First-principles data

According to r2SCAN, orthorhombic GaAl2N3 in #44 (at 10 GPa) has a lattice parameter a of 3.076 Å, a lattice parameter b of 9.224 Å, a lattice constant c of 4.343 Å, a volumetric mass density of 4.467 g/cm3, a mean NN distance of 1.869 Å and a shortest N nearest-neighbour distance of 1.858 Å.